Calculated properties

According to r2SCAN+rVV10, TiNbSe4 (space group P2/m) (+2% biaxial strain in the (001) plane) has a V/N of 22.7 Å3/atom. At the DFT-r2SCAN level, nickel zinc silicide (NiZnSi) (space group P4₂/mmc) shows a crystallographic density D_x of 6.112 g/cm3, an average nearest-neighbour interatomic distance of 2.379 Å, a cell parameter a of 3.975 Å, a c-axis lattice parameter of 5.234 Å and a ⟨d⟩ from the Si site to its 10 NNs of 2.599 Å. At the vdW-DF3-opt2 level, ordered CdSe₀.₂Te₀.₈ (space group R3m) (remark: doubtful: it includes the strain energy of another functional's geometry) shows a heat of formation of -0.40 eV per atom. At the SevenNet-l3i5 (machine-learned potential) level, the Nb-Rh-Ir compound NbRhIr₂ (space group P4/mmm) (lattice fixed to that of NbRhCo₂) (remark: without LO-TO splitting) shows a maximum zone-center phonon frequency (no LO-TO splitting) of 282 1/cm. At the r2SCAN+SOC level, the Zr-Ir-In compound ZrIr₂In (space group Pmmm) (remark: doubtful: it includes the strain energy of another functional's geometry) shows a heat of formation of -0.64 eV per atom. According to DFT-HSE06, Nb5VAl2 (space group I4/mmm) has a heat of formation of -0.20 eV per atom. According to DFT-r2SCAN, ordered Ga₀.₂₅Al₀.₇₅As (space group P4̄3m) ((001) in-plane biaxial strain of -3%) has a computed VBM–CBM gap of 1.45 eV. In the lab, unstrained Ga0.25Al0.75As (alloy, F-43m) shows a band gap of 2.0 eV (300 K, indirect, Schottky barrier photoresponse). At the DFT-r2SCAN level, TaNO (space group I4₁md) ((001) in-plane biaxial strain of +1.5%) shows a static relative permittivity of 40.9. At the GFN1-xTB (tight binding) level, indium gallium phosphide (InGa₂P₃) (space group I4̄m2) (P = 2 GPa) shows a lowest zone-centre optic mode frequency (negative when imaginary) of 64.06 1/cm. According to DFT-PBEsol, lanthanum cobalt germanide (LaCo₂Ge₂) (space group I4/mmm) has an electronic density of states near the Fermi level (within about 0.2 eV) of 0.875 states/eV per atom. At the DSH level, BeCu2Cl4 (space group I-42m) shows a computed VBM–CBM gap of 6.22 eV. According to optPBE-vdW, ScGe₂SbSe₂S₃ (space group Cm) (remark: doubtful) has a hole conductivity effective mass (directional harmonic mean) of 0.268 m_0.